At the DFT (r2SCAN) level, La₂Mg₃Ge₃ (P2/m, no. 10) shows a mean atomic volume of 25.3 Å³/atom.
At the r2SCAN+rVV10 level, Cu3Ga2P4 (P3m1) shows a mean atomic volume of 16.8 Å³/atom.
At the DFT (r2SCAN) level, InAlSn (P3, no. 143) shows a mean atomic volume of 26.8 Å³/atom.
According to r2SCAN+rVV10, Sn3O5 (Pmn21) has a mean atomic volume of 13.9 Å³/atom.